Simulation summary

Formula  Space group  Case  Method  Remark  N(E) within ~0.2 eV of E_F [states/eV per atom]
Cu3Sn  -  (0001) slab, thickness ~9 Å, Au replacing the outermost Sn atoms  DFT-LDA  doubtful  0.272
tetragonal Zr2Ga  I4/mcm, No. 140  -  r2SCAN meta-GGA  -  0.849
LiAg2  P2/m  (001) surface, 13.5 Å film  DFT-LDA  -  0.310
monoclinic NbMoS4  C2/m, No. 12  nanosheet, 1L nanosheet  DFT-LDA  -  0.535